## ZrWSi in Pnma
r2SCAN results
phonon-limited resistivity at 300 K along the best direction in r2SCAN: 24.34 μΩ cm
ratio of the highest to the lowest resistivity by direction in r2SCAN: 1.65
phonon-limited resistivity at 77 K by Ziman's formula in r2SCAN: 3.89 μΩ cm
rise of the phonon-limited resistivity with temperature at 300 K in r2SCAN: 0.380 % per K
Drude lifetime of the electrons at 300 K in r2SCAN: 14.8 fs
plasma energy in r2SCAN: 3.27 eV

## ZrNbN in P4/nmm
r2SCAN results
phonon-limited resistivity at 300 K along the best direction in r2SCAN: 21.75 μΩ cm
ratio of the highest to the lowest resistivity by direction in r2SCAN: 1.49
phonon-limited resistivity at 77 K by Ziman's formula in r2SCAN: 2.54 μΩ cm
rise of the phonon-limited resistivity with temperature at 300 K in r2SCAN: 0.412 % per K
Drude lifetime of the electrons at 300 K in r2SCAN: 8.5 fs
plasma energy in r2SCAN: 4.86 eV